hexagonal diamond Si (No. 194), substitutional fluorine, 1/36 substitution | mBJ (remark: doubtful) | net spin moment of the cell 0.000 μB | largest spin moment on one atom 0.000 μB
WP2 (C2/m), Bi substituting for W, 1 in 12 | MS1 (remark: doubtful: it includes the strain energy of another functional's geometry) | substitution energy 5.40 eV
Cr1 Rh3(311) surface (No. 221), 6.8 Å slab | SCAN+rVV10 (remark: doubtful: it includes the strain energy of another functional's geometry) | surface energy 3.02 J/m2
geikielite (MgTiO3) (No. 148), bismuth at the magnesium position, 1/8 substitution | r2SCAN meta-GGA | net spin moment of the cell 1 μB | largest spin moment on one atom 0.409 μB